Simulation summary

| crystal | system | functional | remark | C_Q(⁷¹Ga) [MHz] |
|---|---|---|---|---|
| am-InGaZnO₄ | Ga atom (bonded to 4 O; 3.87 Å from the defect) at interstitial H (charge +1; as a hydroxyl; nearest metals Ga at 2.5 Å, In at 2.6 Å, In at 2.8 Å, Zn at 2.8 Å and Ga at 2.8 Å) | HSE06 on r2SCAN geometries | such values missed their lab check; a learned potential made the glass | -14.1 |